Simulation summary

compound, space group, case, functional, remark, mean density of states in a window of roughly ±0.4 eV centred on EF [states/eV per atom]
In3Cu5O4, Cm, at 5 GPa, GGA-PBE, doubtful, 0.195
Nb₃W₂Si₃, P6₃/mcm, on the lattice of Zr3W2Si3, GGA-PBEsol, -, 0.764